Simulation summary

NbGe [F4̄3m] | rev-vdW-DF2 (remark: without LO-TO splitting) | top zone-centre optical mode: 250 cm^-1
Y₃InN₄ [R3̄m], -2.4% uniaxial strain parallel to [0001] | r2SCAN | cell parameter a: 3.461 angstrom | unit cell dimension c: 32.26 angstrom | ρ: 6.516 g cm⁻³ | mean nearest-neighbour distance: 2.401 angstrom | smallest first-neighbour distance of yttrium: 2.388 angstrom | longest center-to-vertex distance in the Y coordination polyhedron: 2.435 angstrom
Mn₂PI [P3m1] | LDA | total magnetic moment per atom: 0.0 μB per atom
rock-salt ZrC [Fm3̄m], +0.8% isotropic strain within the (110) plane | rSCAN | computed energy gap: 0.0 eV
Zn₃P₂ [Pn3̄m], at a pressure of 8 GPa | r2SCAN | N(E) within ~0.2 eV of EF: 0.081 states/eV per atom
TlAgSe [P4/mmm], at a pressure of 15 GPa | MS2 | computed energy gap: 0.0 eV
ZrTiO₄ [Pmn2₁], -1% isotropic strain within the (001) plane | PBEsol | electron effective mass m*: 0.94 m_e
Ge₅SiN₈ [Pm] | PBEsol+D3(BJ) | computed min. direct gap: 2.196 eV